Relaxed structures from a DFT study of the aqueous cleavage of the Ti-O bond of TiF3-OTi(OH)3 (a cluster model of TiO2) by HCl; 3 further explicit waters, its parts already together

They can include metastable forms and fragments. Learned potentials proposed many of the starting structures.

An intermediate (1 Cl, 3 F, 10 H, 7 O and 2 Ti atoms, singlet), relaxed in B3LYP-D4 in a continuum of water:
23
pbc="F F F"
O -1.192 -2.081 1.957
Ti 0.08 -1.211 1.008
O -0.558 0.668 1.916
O 1.307 -1.153 2.807
O -0.83 -0.587 -0.471
Ti -0.919 0.47 -1.903
F 0.903 1.011 -1.882
F -0.532 -0.788 -3.184
F -2.716 0.411 -2.283
Cl -1.366 2.472 -0.475
O -0.936 1.951 -3.598
O 1.77 0.042 0.418
O 0.952 -2.635 0.304
H 2.271 -1.199 2.695
H 0.056 1.101 2.531
H 1.079 -1.829 3.467
H -0.809 1.347 1.242
H -0.232 2.62 -3.593
H -1.762 2.44 -3.742
H 1.592 0.47 -0.457
H 1.999 0.766 1.023
H 1.676 -2.611 -0.342
H -1.834 -1.677 2.562

An intermediate (1 Cl, 3 F, 10 H, 7 O and 2 Ti atoms, singlet), relaxed in B3LYP-D4 in a continuum of water:
23
pbc="F F F"
O -1.434 -1.537 2.073
Ti 0.096 -0.928 1.317
O -0.706 1.102 1.299
O 0.721 -0.219 3.274
O -0.292 -0.932 -0.487
Ti -0.712 -0.129 -2.02
F -2.419 -0.778 -2.208
F -0.041 -1.323 -3.247
F -1.385 1.463 -1.234
Cl 1.496 1.046 -2.103
O -1.155 1.064 -3.881
O 1.891 0.227 0.846
O 1.125 -2.41 1.456
H 0.009 0.046 3.881
H -0.144 1.807 1.658
H 1.375 0.5 3.295
H -0.989 1.397 0.399
H 1.969 -2.588 1.011
H -1.171 2.03 -3.783
H 2.728 -0.256 0.943
H 1.87 0.548 -0.092
H -0.599 0.888 -4.656
H -2.233 -1.019 2.26

An intermediate (1 Cl, 3 F, 10 H, 7 O and 2 Ti atoms, singlet), relaxed in B3LYP-D4 in a continuum of water:
23
pbc="F F F"
O -2.721 0.745 0.458
Ti -1.308 0.438 -0.312
O -1.882 -1.559 -1.064
O -0.26 2.014 -0.134
O -0.295 -0.562 1.146
Ti 1.584 -0.806 1.828
F 0.973 -0.127 3.415
F 1.345 -2.524 2.34
F 2.046 -1.304 0.084
Cl 3.826 -0.681 2.471
O -2.033 1.045 -2.25
O 0.504 -0.258 -1.822
O 1.836 1.212 1.173
H -2.97 0.865 -2.436
H -1.175 -2.021 -1.545
H -0.655 2.79 0.292
H -0.902 -0.709 1.892
H -2.203 -2.185 -0.393
H -1.539 0.751 -3.034
H 0.945 0.515 -2.208
H 1.175 -0.67 -1.234
H 2.647 1.433 0.689
H 1.061 1.597 0.645

The products' complex (1 Cl, 3 F, 10 H, 7 O and 2 Ti atoms, singlet), relaxed in B3LYP-D4 in a continuum of water:
23
pbc="F F F"
O 1.008 -0.871 -1.549
Ti 1.927 0.554 -0.724
O 0.808 1.695 0.265
O 3.689 0.436 -0.245
O 1.602 -0.784 1.018
Ti -2.426 -0.966 0.82
F -3.003 -0.888 2.523
F -0.841 -1.879 1.142
F -3.254 -2.51 0.394
Cl -4.152 0.341 -0.066
O 2.14 1.608 -2.181
O -1.545 -0.681 -1.041
O -1.377 0.786 1.35
H 1.06 -0.918 -2.517
H 0.638 2.577 -0.1
H 4.027 -0.197 0.407
H 1.783 -0.378 1.881
H 1.477 1.962 -2.795
H -0.553 -0.789 -1.218
H -0.528 1.113 0.907
H -1.884 -0.013 -1.657
H -1.308 0.993 2.295
H 0.71 -1.191 1.093

The reactants' complex (1 Cl, 3 F, 10 H, 7 O and 2 Ti atoms, singlet), relaxed in B3LYP-D4 in a continuum of water:
23
pbc="F F F"
O -0.614 -1.451 1.546
Ti 0.37 0.022 1.483
O -1.368 1.16 1.675
O 1.04 0.4 3.099
O 0.676 1.027 -0.09
Ti 0.634 1.713 -1.674
F 1.558 3.241 -1.677
F 1.364 0.539 -2.822
F -1.08 2.028 -2.122
Cl -1.755 -2.421 -1.084
O 1.388 -2.054 -1.465
O 2.065 -1.003 0.823
O -2.826 0.497 -0.384
H -1.02 -1.852 0.719
H -1.249 2.124 1.671
H 1.669 1.12 3.284
H -1.996 0.941 0.904
H 1.479 -1.334 -2.113
H 0.414 -2.194 -1.39
H 2.386 -1.702 1.417
H 1.874 -1.446 -0.073
H -2.472 1.06 -1.095
H -2.537 -0.413 -0.629

The reactants' complex (1 Cl, 3 F, 10 H, 7 O and 2 Ti atoms, singlet), relaxed in B3LYP-D4 in a continuum of water:
23
pbc="F F F"
O -1.445 1.038 0.279
Ti 0.538 1.022 -0.611
O 1.992 0.871 -1.67
O 0.692 2.737 -0.027
O 1.127 0.052 0.855
Ti 1.525 -1.46 1.656
F 1.802 -1.237 3.441
F 3.31 -1.575 1.3
F 1.136 -2.923 0.65
Cl -2.656 -1.793 0.184
O -0.479 -1.798 2.346
O -0.262 -0.8 -1.475
O -0.56 1.775 -2.332
H -2.062 1.716 -0.04
H 2.079 1.139 -2.599
H 0.078 3.151 0.602
H -1.956 0.187 0.302
H -0.799 -1.215 3.054
H -1.11 1.126 -2.803
H -1.03 -1.231 -1.015
H 0.409 -1.494 -1.58
H -1.207 -1.839 1.667
H -1.123 2.553 -2.183
